DFT results

According to r2SCAN, fcc Cu symmetric tilt Σ5 (310)/[001] GB with Ge solute (X_Cu substitutional at the GB, distance to GB plane 1.1 Å, one X atom per 0.81 nm²) (remark: this method missed its lab check) has an energy change on moving the solute from a substitutional site in bulk Cu to the segregation site of -0.39 eV.